First-principles data

* Cl2I4Rb2Tc (space group C2/m): r2SCAN+rVV10 mean Bader basin volume (Rb) 28.7 Å³, mean Bader basin volume (Tc) 14.7 Å³, mean Bader basin volume (I) 45.8 Å³, mean Bader basin volume (Cl) 31.4 Å³
* B2Cr2Ir (space group Immm): DFT (r2SCAN) mean Bader basin volume (Cr) 9.4 Å³, mean Bader basin volume (Ir) 17.3 Å³, mean Bader basin volume (B) 8.4 Å³
* Ag3In3Zr2 (space group Pmmm): DFT (r2SCAN) mean Bader basin volume (Zr) 16.3 Å³, mean Bader basin volume (Ag) 21.0 Å³, mean Bader basin volume (In) 22.5 Å³
* Ba3CaZn2 (space group P4/mmm): DFT (r2SCAN) mean Bader basin volume (Ba) 35.2 Å³, mean Bader basin volume (Ca) 57.9 Å³, mean Bader basin volume (Zn) 39.2 Å³
* NbP2S8 (space group Cmce): r2SCAN+rVV10 mean Bader basin volume (Nb) 12.1 Å³, mean Bader basin volume (P) 10.2 Å³, mean Bader basin volume (S) 28.0 Å³
* MnNi4Zn5 (space group P4/mmm): DFT (r2SCAN) mean Bader basin volume (Mn) 13.2 Å³, mean Bader basin volume (Ni) 12.1 Å³, mean Bader basin volume (Zn) 11.9 Å³
* MoP2Pd (space group P63/mmc): DFT (r2SCAN) mean Bader basin volume (Mo) 13.6 Å³, mean Bader basin volume (Pd) 15.0 Å³, mean Bader basin volume (P) 15.8 Å³
* Mn23Tb6 (space group Fm-3m): DFT (r2SCAN) mean Bader basin volume (Tb) 20.3 Å³, mean Bader basin volume (Mn) 17.2 Å³
* β-Br4Ge: r2SCAN+rVV10 mean Bader basin volume (Ge) 13.0 Å³, mean Bader basin volume (Br) 38.5 Å³
* Sr3Mg7Zn2 (space group R-3m): DFT (r2SCAN) mean Bader basin volume (Sr) 24.0 Å³, mean Bader basin volume (Mg) 23.5 Å³, mean Bader basin volume (Zn) 47.5 Å³
* CuNiVZn (space group P4mm): DFT (r2SCAN) mean Bader basin volume (V) 10.7 Å³, mean Bader basin volume (Ni) 12.7 Å³, mean Bader basin volume (Cu) 13.3 Å³, mean Bader basin volume (Zn) 11.6 Å³
* Br3ClPdRb2 (space group Amm2): r2SCAN+rVV10 mean Bader basin volume (Rb) 27.4 Å³, mean Bader basin volume (Pd) 23.7 Å³, mean Bader basin volume (Br) 37.9 Å³, mean Bader basin volume (Cl) 31.8 Å³
* BrK3Mo2O7 (space group P63/mmc): DFT (r2SCAN) mean Bader basin volume (K) 19.8 Å³, mean Bader basin volume (Mo) 11.0 Å³, mean Bader basin volume (O) 17.4 Å³, mean Bader basin volume (Br) 40.0 Å³
* BaO5Si2 (space group Pnma): DFT (r2SCAN) mean Bader basin volume (Ba) 25.3 Å³, mean Bader basin volume (Si) 2.8 Å³, mean Bader basin volume (O) 17.8 Å³
* CrGa5Mn4Rh10 (space group R-3m): DFT (r2SCAN) mean Bader basin volume (Cr) 9.6 Å³, mean Bader basin volume (Mn) 10.0 Å³, mean Bader basin volume (Rh) 16.7 Å³, mean Bader basin volume (Ga) 11.3 Å³
* RhIr5 (space group P4/mmm): DFT (r2SCAN) mean Bader basin volume (Rh) 13.2 Å³, mean Bader basin volume (Ir) 14.3 Å³
* NP2PdSr6 (space group P21/c): r2SCAN+rVV10 mean Bader basin volume (Sr) 21.8 Å³, mean Bader basin volume (Pd) 43.9 Å³, mean Bader basin volume (P) 44.9 Å³, mean Bader basin volume (N) 23.0 Å³
* BaNiP2Rh (space group I-4m2): DFT (r2SCAN) mean Bader basin volume (Ba) 25.6 Å³, mean Bader basin volume (Ni) 12.4 Å³, mean Bader basin volume (Rh) 17.3 Å³, mean Bader basin volume (P) 20.6 Å³
* LaScPt2Sn2 (space group P-3m1): DFT (r2SCAN) mean Bader basin volume (La) 23.3 Å³, mean Bader basin volume (Sc) 11.0 Å³, mean Bader basin volume (Pt) 27.3 Å³, mean Bader basin volume (Sn) 22.9 Å³
* ZrPd5P (space group P4/mmm): DFT (r2SCAN) mean Bader basin volume (Zr) 12.5 Å³, mean Bader basin volume (Pd) 16.8 Å³, mean Bader basin volume (P) 13.2 Å³
* WFeSn (space group F-43m): DFT (r2SCAN) mean Bader basin volume (W) 17.8 Å³, mean Bader basin volume (Fe) 13.5 Å³, mean Bader basin volume (Sn) 18.6 Å³
* Ce2PuRb2S6 (space group C2/m): r2SCAN+rVV10 mean Bader basin volume (Rb) 29.0 Å³, mean Bader basin volume (Ce) 19.6 Å³, mean Bader basin volume (Pu) 20.4 Å³, mean Bader basin volume (S) 34.4 Å³
* MgPtRuSc (space group F-43m): DFT (r2SCAN) mean Bader basin volume (Sc) 9.6 Å³, mean Bader basin volume (Mg) 5.1 Å³, mean Bader basin volume (Ru) 22.6 Å³, mean Bader basin volume (Pt) 26.3 Å³
* TeTi2Zr (space group Cmcm): DFT (r2SCAN) mean Bader basin volume (Zr) 17.9 Å³, mean Bader basin volume (Ti) 15.7 Å³, mean Bader basin volume (Te) 30.3 Å³
* BiGePd6Sr2 (space group C2/m): DFT (r2SCAN) mean Bader basin volume (Sr) 20.0 Å³, mean Bader basin volume (Pd) 22.9 Å³, mean Bader basin volume (Ge) 17.1 Å³, mean Bader basin volume (Bi) 28.9 Å³
* Ba2GaPt6Sn (space group C2/m): DFT (r2SCAN) mean Bader basin volume (Ba) 26.0 Å³, mean Bader basin volume (Pt) 24.0 Å³, mean Bader basin volume (Ga) 14.1 Å³, mean Bader basin volume (Sn) 19.8 Å³
* AgSn2Se4 (space group Fd-3m): r2SCAN+rVV10 mean Bader basin volume (Ag) 23.6 Å³, mean Bader basin volume (Sn) 18.6 Å³, mean Bader basin volume (Se) 30.8 Å³
* Y4BiS2 (space group Cmcm): r2SCAN+rVV10 mean Bader basin volume (Y) 18.5 Å³, mean Bader basin volume (Bi) 44.1 Å³, mean Bader basin volume (S) 27.7 Å³
* MnMoO4 (space group Cmcm): r2SCAN+U mean Bader basin volume (Mn) 9.8 Å³, mean Bader basin volume (Mo) 11.2 Å³, mean Bader basin volume (O) 15.9 Å³
* SrAu2Bi3 (space group C2/m): r2SCAN+rVV10 mean Bader basin volume (Sr) 18.2 Å³, mean Bader basin volume (Au) 26.6 Å³, mean Bader basin volume (Bi) 32.1 Å³
* Ga2MgSn (space group P4/mmm): DFT (r2SCAN) mean Bader basin volume (Mg) 7.0 Å³, mean Bader basin volume (Ga) 23.4 Å³, mean Bader basin volume (Sn) 28.3 Å³
* Ca2Ga3GePt2 (space group Cm): DFT (r2SCAN) mean Bader basin volume (Ca) 13.1 Å³, mean Bader basin volume (Pt) 25.3 Å³, mean Bader basin volume (Ga) 18.0 Å³, mean Bader basin volume (Ge) 20.1 Å³